(100)-oriented Ca2Sr5 surface (space group C2/c), 9.1 Å film by PET-OMAD-S (machine-learned potential) → surface formation energy 0.4 J/m2